DFT results

compound; symmetry; case; theory; result
Y2Pt3Cu; P63/mmc; Ta substituting for Y, 1 in 12; r2SCAN meta-GGA; average DOS within approximately ±0.4 eV of the Fermi level 0.466 states/eV per atom
Y3ZnN; Cmcm, orthorhombic; -; DFT (PBEsol); heat of formation -0.86 eV atom⁻¹
Sc2Ge2Te5(010); Cm, monoclinic; 8.8 Å slab; HSE06 hybrid DFT; electron affinity χ 3.67 eV
Ti7Nb3(010); C2/m, monoclinic; 9.2 Å slab; r2SCAN meta-GGA; workfunction 4.54 eV
CsRbOsO4; I-4; Ca substituting for Rb, 1 in 4; r2SCAN+D3(BJ); "theoretical max. energy gap near E_F 1.484 eV; theoretical energy gap between occupied and unoccupied states 0.041 eV"
Cd5S3Se2; Cm, monoclinic; substitutional P on the S site (P_{S}) (site 1 of 2), 1/9 substitution; r2SCAN+rVV10; energy of substitution 2.63 eV
YPdAs; P4/nmm, tetragonal; neutral N in an interstitial position (N_{i}), 24-atom simulation cell; TASK; average DOS within approximately ±0.4 eV of the Fermi level 0.290 states/eV per atom
Pt3In2; P63/mmc, hexagonal; -; HSEsol; average DOS within approximately ±0.4 eV of the Fermi level 0.165 states/eV per atom